Gallium at the tin position (Ga_Sn) in F7OPSn (space group Pbca) was studied in r2SCAN+rVV10, against HSE06's band edges, where its defect donor level below the conduction band edge equals 6.30 eV, its peak emission energy Eem of the defect equals 1.62 eV and its defect capture barrier Eb (classical) equals 0.24 eV.
CuSCN (space group P63mc) was studied in DFT (r2SCAN), where its magnetic moment per atom equals 0.00 μ_B/atom.
Within DFT (r2SCAN), Ca48Ge7O64Si (space group Fm-3m) is found to have a V/N of 13.8 Å³ per atom.
MgZr3O (space group Cmcm) was studied in DFT (r2SCAN), where its r2SCAN full-QHA average linear CTE at 300 K equals 8.5 10⁻⁶/K and its fraction of the positive contribution to thermal expansion canceled by modes with negative Grüneisen parameters at 300 K (r2SCAN) equals 0.00 %.
Within DFT (r2SCAN), Pr3Pd4Ge4 (praseodymium palladium germanide) (space group Immm) (remark: 4f moments left out) is found to have a magnetic moment per atom of 0.00 μ_B/atom.
Within r2SCAN+rVV10, Br2Cl2MgNa2 (space group Cmmm) is found to have a mass per unit volume of 2.89 g/cc, a formation energy with respect to competing phases of 18 meV per atom and a cohesive energy of the solid of 3.34 eV per atom.
PbMg7Sc16O32 (lead magnesium scandium oxide) (space group P-43m) was studied in r2SCAN0, where its V/N equals 12.1 Å³ per atom.
Ba2Se4Si (011) (space group P2_1/m) was studied in DFT (r2SCAN), where its γ_surf equals 0.28 J m-2.
A (10-17)-oriented surface of Hf2ZrFe9 intermetallic (space group R-3m) was studied in DFT (r2SCAN), where its γ_surf equals 2.47 J m-2.
Within r2SCAN+rVV10, a (001)-oriented surface of ScRe2O6 (scandium rhenium oxide) (space group P2_1/c) is found to have a γ_surf of 2.04 J m-2.
Within DFT (r2SCAN), MgZn4O5 (magnesium zinc oxide) (space group P3m1) (remark: or more) is found to have a largest principal effective mass of holes of 50 m_0.
Cr on Al's site in InAl3P4 (space group P-43m) was studied in the study of a defect (r2SCAN, along one configuration coordinate), where its full width at half maximum of the defect emission at 300 K equals 0.24 eV and its Huang-Rhys factor of the defect equals 5.1.